Simulation summary

Formula	Space group	System	Method	Remark	Result
H-Si(100) surface (2×1, 1 H on each dimer atom)	-	etch step (*Si)2(*SiH)SiF + HF(g) → (*Si)(*SiH)SiF2 + *SiH (HF breaking the Si-Si back bond; doped with P; P in place of a subsurface Si, two bonds from the site), supercell cross-section 1.18 nm²	r2SCAN+rVV10	a state is metallic, and so sensitive to the k-mesh	change in the cell's outward dipole (at the transition state, from the surface before the step) -0.10 e Å; Hirshfeld charge of the reacting F atom (at the transition state) -0.18 e; Hirshfeld charge of the reacting H atom (at the transition state) 0.02 e
the aqueous cleavage of the Al-N bond of AlCl2(H2O)-NH2 (a cluster model of AlN) by acid hydrolysis with H3O⁺	-	3 further explicit waters, etchant at 1 mol/L, hydrolysis	ωB97M-V/C-PCM//B3LYP-D4	this method missed its lab check; includes the metal's uptake of water; the metal may hold too few waters	Gibbs energy of the reactant complex relative to the separated reactants (25 °C) -31.5 kJ/mol; Gibbs energy of the transition state relative to the separated reactants (Al-N breaks and H transfer, 25 °C) 30.4 kJ/mol; Gibbs energy of the product complex relative to the separated reactants (25 °C) -17.9 kJ/mol
A-type lanthana	-	Ge dopant on a La site, charge 0, spin 1/2, about C3v symmetry, nucleus: La with 7 O at 2.39 to 2.74 Å, 5.78 Å from the atom with the most spin, mean of 3 alike	HSE06	this charge is never the stable one; the isotropic part lacks core polarization	principal ¹³⁹La hyperfine value (smallest in size) 6.55 MHz; principal ¹³⁹La hyperfine value (middle in size) 6.62 MHz; principal ¹³⁹La hyperfine value (largest in size) 7.90 MHz
reaction Ta(NH3)Cp(CO)3* → TaCp(CO)3* + NH3* on N-terminated ε-TaN(10-11)	-	-	rev-vdW-DF2	this method missed its lab check	activation barrier from the adsorbed reactant 0.39 eV
bilayer of WSSe (S-W-Se from the bottom) over WSSe (Se-W-S from the bottom) along the sliding path from AbA BcB to AbA CaC	-	under +2% biaxial strain, stacking listed bottom to top, anions in uppercase	LDA	not checked against measurements; the LDA lacks long-range dispersion	interlayer binding energy 12.87 meV/Å²
2H-molybdenum ditelluride	P6₃/mmc	Co dopant on a Mo site	r2SCAN+rVV10 with HSE06 band edges	less sure for a partly filled d or f shell; a charge may not be stable; this method missed its lab check	transition level above valence band (-1/-2) 1.16 eV; transition level below conduction band (-1/-2) 0.03 eV
hydroxylated (101) surface of α-cristobalite SiO₂, 4.9 OH nm⁻², all single silanols	-	reaction O-ZnMe* + H → O-Zn(CH2)* + H2 (hydrogen abstraction by a radical; following O-H* + ZnMe2 → O-ZnMe* + CH4; the grafted Zn is bonded to one O of the surface), periodic surface cell, 1.63 nm²	ωB97M-V//r2SCAN+rVV10	not checked against measurements	activation barrier (from the adsorbed state) 0.34 eV; transition-state energy (relative to the separated reactants) 0.40 eV; reverse barrier (from the adsorbed products) 0.50 eV; overall barrier (largest rise from any state to a later one, desorption included) 0.40 eV
amorphous indium-gallium oxide (1:5 In:Ga)	-	nearest metal to an H on metal at an O vacancy holding two H (charge 0)	LAK on r2SCAN geometries	such values missed their lab check; a learned potential made the glass; some sites include a lasting rearrangement of the glass	size of the quadrupole coupling C_Q of ⁷¹Ga (mean over 16 sites where that is Ga) 22.2 MHz; size of the quadrupole coupling C_Q of ⁷¹Ga (lowest of 16 sites where that is Ga) 10.6 MHz; size of the quadrupole coupling C_Q of ⁷¹Ga (highest of 16 sites where that is Ga) 34.3 MHz; scatter (1σ) of the size of the quadrupole coupling C_Q of ⁷¹Ga (over 16 sites where that is Ga) 7.4 MHz; size of the quadrupole coupling C_Q of ⁷¹Ga (mean over the 5 sites where it's bonded to 3 O and 1 H) 23.5 MHz; size of the quadrupole coupling C_Q of ⁷¹Ga (mean over the 10 sites where it's bonded to 4 O and 1 H) 20.6 MHz